Computed values

- Cu2 Hf1 P2 (P$\bar{3}$m1), single Cu ↔ Hf site swap, charge: 0: r2SCAN energy cost of swapping two nearby atoms 3.02 eV
- Bi12SnO20 (I23), Bi and Sn on each other's sites, charge: 0: r2SCAN energy cost of swapping two nearby atoms 1.09 eV
- B2 Ir1 V2 (Pnnm), single Ir ↔ V site swap, charge: 0: r2SCAN energy cost of swapping two nearby atoms 0.93 eV
- Sr2Sb (I4/mmm), Sb and Sr on each other's sites, charge: 0: r²SCAN+rVV10 energy cost of swapping two nearby atoms 3.66 eV
- Cr2AlC MAX phase (P63/mmc), Al and Cr on each other's sites, charge: 0: r2SCAN energy cost of swapping two nearby atoms 1.60 eV
- In1 S3 Sb1 (Pnma), single In ↔ Sb site swap, charge: 0: r²SCAN+rVV10 energy cost of swapping two nearby atoms 1.07 eV
- Rh2Al9 (P21/c), Al and Rh on each other's sites, charge: 0: r2SCAN energy cost of swapping two nearby atoms 2.17 eV
- Mg2TiO4 (P4122), Mg and Ti on each other's sites, charge: 0: r2SCAN energy cost of swapping two nearby atoms 0.73 eV
- Tm2Pd2In (P4/mbm), In and Pd on each other's sites, charge: 0: r2SCAN energy cost of swapping two nearby atoms 1.57 eV
- B6 Co21 Ge2 (Fm$\bar{3}$m), single Co ↔ Ge site swap, charge: 0: r2SCAN energy cost of swapping two nearby atoms 0.53 eV
- AgCu2PS4 (Pmn21), Ag and Cu on each other's sites, charge: 0: r2SCAN energy cost of swapping two nearby atoms 0.29 eV
- Au3 Cu1 (Pm$\bar{3}$m), single Au ↔ Cu site swap, charge: 0: r2SCAN energy cost of swapping two nearby atoms 0.15 eV